Calculated properties

| Compound | Space group | System | Method | Remark | Result |
|---|---|---|---|---|---|
| gaseous Si2H5(NiPr2) | - | name: (diisopropylamino)disilane | ωB97X-D3(BJ) | - | zero-point energy correction 6.513 eV |
| reaction of adsorbed WO2Cl2 with adsorbed AlH3 to form adsorbed AlH3Cl and WO2Cl on W(110) | - | - | harmonic transition-state theory on RPBE//rev-vdW-DF2 | - | lg(k_rev/s⁻¹) at 300 °C, site-normalised, unit coverages -7.0 |
| zinc-blende GaSb | F-43m | point defect P_Ga, neutral, 1e20 defects/cm³ | PBEsol (partly with r2SCAN force constants) + T-matrix and Boltzmann transport | the same calculation in r2SCAN missed its lab check; rough, as its electronic state depends on the k-points; the host's gap nearly or wholly closes in this functional; the force constants are rough | LTC at 300 K with the defect modelled solely by its mass difference ΔM 27.7 W m⁻¹ K⁻¹; lattice thermal conductivity κ_L at 300 K including only the force-constant perturbation of the defect 11.2 W m⁻¹ K⁻¹ |
| Ta2N | P-31m | Mn diffusion via vacancies, on Ta's site, paired with a vacancy of Ta | RPBE on r2SCAN geometries | the same calculation in r2SCAN missed its lab check | extrinsic diffusion activation energy (fixed vacancy concentration) 2.87 eV |
| CH3C(CH2)CH3 transfer from adsorbed Ta(CH3C(CH2)CH3)Cl4 to the Al-terminated Al3Ta(110) surface to leave adsorbed TaCl4 | - | - | optB88-vdW//rev-vdW-DF2 | the same calculation in rev-vdW-DF2 missed its lab check | transition-state energy relative to the adsorbed reactant 0.38 eV |
| free-standing (001)-cut membrane of rutile-structured TiO2 (P42/mnm) comprising 10 cationic layers | - | 2×2 cell, with 12 H2O taken up on each face per 84 Å² cell | r2SCAN+rVV10 | not checked against measurements; some molecules are loosely bound and turn easily; sensitive to the arrangement of H | average metal–oxygen bond distance for O bonded to 2 cations on the side with the higher vacuum level 1.85 angstrom; mean Bader charge q_B of oxygen with 2 cation neighbours at the face where the vacuum level is higher -1.13 e; mean d(cation–OH) for OH bonded to 1 cation on the face with higher E_vac 1.91 angstrom; mean net charge per OH from Bader analysis (bound to 1 cation, higher-vacuum-level face) -0.61 e; avg. bond length of OH bound to 2 cations (higher-E_vac face) 1.99 angstrom; average Bader charge of OH bridging 2 cations on the termination with the higher vacuum level -0.62 e |
| the gas-phase dissociative electron attachment e⁻ + GaHF2 → GaF2⁻ + H | - | - | CCSD(T)//ωB97X-D3(BJ) | not checked against measurements | thermodynamic threshold (T = 0 K) 0.56 eV |
| CCHCHC* → CHCHC* + C* on the Si/Ti-terminated C54-TiSi2(131) surface (a < b < c) | - | - | harmonic transition-state theory on RPBE//rev-vdW-DF2 | the saddle has no imaginary mode on a rigid slab; the barrier may be too low, as DFT didn't follow the whole path | log₁₀ of the forward rate constant k_f (s⁻¹) at 200 °C -4.5; log₁₀ of the forward rate constant k_f (s⁻¹) at 300 °C -1.4; log₁₀ of the forward rate constant k_f (s⁻¹) at 400 °C 0.8 |